DFT results

We ran DFT (r2SCAN) on CrFe3Rh4 [P4/mmm] and found that its mean Bader basin volume (Cr) is 10.2 Å³, its mean Bader basin volume (Fe) is 10.4 Å³ and its mean Bader basin volume (Rh) is 16.8 Å³. We ran hybrid DFT (HSE06) on C18H12N6NiS4 [#2] and found that its theoretical band gap is 2.1 eV.